DFT results

## rhombohedral Ga₃Al₂As₄Sb (R3m)
HSE06+D3(BJ) results
computed VBM–CBM gap: 0.6 eV